First-principles data

We ran DFT (PBEsol) on a (010)-oriented surface of orthorhombic NiMgSi (space group Pnma) (7.9 Å slab) and found that its surface energy is 1.5 J m⁻².

When a neutral Mg-on-Al antisite in CaMg8Al4 (space group C2/m) (26-atom cell) is calculated with DFT (PBEsol), the average DOS within approximately ±0.4 eV of the Fermi level is 0.404 states/eV per atom.

When rhombohedral TaNaO₃ (space group R3c) is calculated with DFT (PBEsol), the orientationally averaged electronic relative permittivity ε_r,∞ is 5.160, the polarization-averaged long-wavelength refractive index is 2.272 and the birefringence (n_e − n_o) is 0.007.

We ran r2SCAN meta-GGA on a (010)-oriented surface of monoclinic Cu₇Pt₃ (space group C2/m) (3.7 Å slab) and found that its mean nearest-neighbour distance is 2.439 angstrom, its vertical distance between the film's topmost and bottommost nuclei is 2.614 angstrom and its smallest interatomic separation is 2.385 angstrom.

We ran r2SCAN meta-GGA on monoclinic Zn₄Mg₂SeS₄Te (space group Cm) and found that its avg. distance from Se to its 4 NNs is 2.477 angstrom and its avg. distance from S to its 4 NNs is 2.405 angstrom.

When a (10-10)-oriented surface of hexagonal IrMg₃Ca₂ (space group P6₃/mmc) (5.1 Å slab) is calculated with r2SCAN+D3(BJ), the electron work function is 2.8 eV.

When N_O in cubic NbFeBa₂O₆ (space group Fm-3m) (on 1 of 24 sublattice sites) is calculated with r2SCAN meta-GGA (remark: not the ground state), the a is 8.112 angstrom, the mean distance between the dopant and its 2 nearest neighbours is 1.889 angstrom and the atomic volume change ΔΩ/Ω_0 is -0.165 %.

When S_N in cubic antiperovskite Cu₃PdN (on 1 of 8 sublattice sites) is calculated with rev-vdW-DF2, the average DOS within approximately ±0.4 eV of the Fermi level is 0.166 states/eV per atom.

We ran DFT-LDA on a neutral Sb vacancy (site 2 of 3) in In7As2Sb5 (space group C2/m) (42-atom cell) and found that its average DOS within approximately ±0.4 eV of the Fermi level is 0.532 states/eV per atom.

When monoclinic Cu₃TlS₂ (space group C2/m) is calculated with r2SCAN meta-GGA, the smallest interatomic separation is 2.221 angstrom.

We ran DFT (PBEsol) on vanadium at the chromium position in tetragonal CrTi₂CN₂ (space group I4mm) (dopant: V, 20%) (remark: not the ground state; doubtful) and found that its average DOS within approximately ±0.4 eV of the Fermi level is 0.372 states/eV per atom, its spin polarization P close to the Fermi level is 1.52 %, its net spin magnetization integrated over the cell is 7.058 μ_B and its largest on-site spin moment is 1.897 μ_B.

When monoclinic HgAg₂GeSTe₃ (space group Cm) is calculated with HSE06 hybrid DFT, the calculated max. energy gap near E_F is 0.715 eV and the calculated energy gap between occupied and unoccupied states is 0.715 eV.

When Ge_Ru⁰ in cubic ordered RuGe₀.₅Si₀.₅ (space group Fm-3m) (32-atom cell, μ_i = μ_i(pure element)) is calculated with OFR2 (remark: doubtful: it includes the strain energy of another functional's geometry), the formation enthalpy is 4.3 eV.

When Baᵢ⁰ in orthorhombic Rh₅Ba₂Ge₄ (space group Fmmm) (calculated in a cell of 33 atoms) is calculated with r2SCAN meta-GGA, the average DOS within approximately ±0.4 eV of the Fermi level is 0.357 states/eV per atom.

When Re_Ti in rock-salt TiC (dopant: Re, 3.7%) is calculated with r2SCAN meta-GGA, the a is 4.324 angstrom, the mean distance between the dopant and its 6 nearest neighbours is 2.144 angstrom and the atomic volume change ΔΩ/Ω_0 is -0.291 %.

When rhombohedral Sc₂SbS (space group R-3m) is calculated with SevenNet-l3i5 (machine-learned potential), the formation enthalpy is -1.4 eV per atom.

We ran r2SCAN meta-GGA on Zn substituting for Ti in anatase TiO2 (space group I41/amd) (1 in 10) and found that its substitution energy is 9.8 eV.

We ran HSE06 hybrid DFT on v_Au⁰ in tetragonal SnAgAu₂ (space group P4/mmm) (32-atom cell, μ_i = μ_i(pure element)) (remark: doubtful: it includes the strain energy of another functional's geometry) and found that its formation enthalpy is 0.6 eV.

We ran DFT (PBEsol) on cubic AlRuVTa (space group F-43m) and found that its net magnetization is 0.7 Bohr magnetons per atom.

We ran r2SCAN meta-GGA on v_P⁰ (next to 3 Cu) in hexagonal CuCoSr₂P₂ (space group P-6m2) (calculated in a cell of 24 atoms) (remark: doubtful) and found that its net spin magnetization integrated over the cell is 5.025 μ_B.

We ran rVV10 on the (100) surface of MgPbSe2 (space group C2/m) (4.0 Å film) and found that its ionisation energy is 4.9 eV.

When a neutral Se vacancy (next to 3 Ge and 3 Sn) in Sn3Ge5Se2Te6 (space group Cm) (48-atom cell, from the pure elements) is calculated with DFT (PBEsol), the formation enthalpy is 2.1 eV.

We ran BEEF-vdW on v_Pd⁰ (site 3 of 3) in tetragonal ordered CaPd₂Ge₁.₅Si₀.₅ (space group P-4m2) (30-atom cell, μ_i = μ_i(pure element)) (remark: doubtful: it includes the strain energy of another functional's geometry) and found that its formation enthalpy is 0.8 eV.

When tetragonal AgCuPt₃W (space group I4/mmm) is calculated with OFR2 (remark: doubtful: it includes the strain energy of another functional's geometry), the ΔE_mix vs. P4/mmm WPt₃Cu₂ and P4/mmm WPt₃Ag₂ is 31.96 meV atom⁻¹.

We ran r2SCAN meta-GGA on monoclinic CuAuK₄AsP (space group Cm) and found that its cell volume per atom is 28 Å3/atom.

We ran HISS on v_Ni⁰ (site 2 of 3) in tetragonal ZnNi₄Ca₂P₃ (space group P-4m2) (calculated in a cell of 30 atoms) and found that its average DOS within approximately ±0.4 eV of the Fermi level is 0.312 states/eV per atom.

When Cl_O (next to 3 Ca and 3 Cd) in trigonal CdCa₂O₃ (space group P-3m1) (on 1 of 12 sublattice sites) is calculated with ωB97X, the calculated max. energy gap near E_F is 4.072 eV and the calculated energy gap between occupied and unoccupied states is 0.000 eV.

When v_Li⁰ in tetragonal ordered KLiS₀.₅Se₀.₅ (space group P4mm) (calculated in a cell of 24 atoms) is calculated with AM05, the net spin magnetization integrated over the cell is 0.980 μ_B and the largest on-site spin moment is 0.242 μ_B.

We ran HSE06 hybrid DFT on Oᵢ⁰ in tetragonal ZnPd₉Nb₂ (space group P4/mmm) (calculated in a cell of 24 atoms) (remark: doubtful: the average over energy may be far from the value at the Fermi level itself, and can even change the other way) and found that its average DOS within approximately ±0.4 eV of the Fermi level is 0.209 states/eV per atom.

When Ti2Pd3 (space group C2/m) is calculated with optB88-vdW, the average DOS within approximately ±0.4 eV of the Fermi level is 0.903 states/eV per atom.

We ran BLYP+D3(BJ) on Ag_Cd (site 2 of 2) in monoclinic ordered Mg₀.₅Cd₀.₅Se (space group Cm) (on 1 of 8 sublattice sites) (remark: doubtful: the moment doesn't fit the electron count, so bands are partly filled on this k-mesh) and found that its net spin magnetization integrated over the cell is 0.855 μ_B and its largest on-site spin moment is 0.172 μ_B.

When Cuᵢ⁰ in triclinic ordered Pb₂SnSe₁.₅Te₁.₅ (space group P1) (24-atom cell, μ_i = μ_i(pure element)) is calculated with PET-OMAD-S (machine-learned potential), the formation enthalpy is 0.7 eV.